Simulation summary

According to ωB97M-V//r2SCAN+rVV10, TMA/AlN(10-10) (clean surface) (1.08 intact molecules per nm²) (remark: not checked against measurements; at best metastable, as a reacted form is lower in r2SCAN+rVV10) has an adsorption energy (against half a free Al2Me6 molecule) of -2.57 eV.